Calculated properties

Mo3Sb2O12 in Pbcn by r2SCAN => volume per atom 18 Å3/atom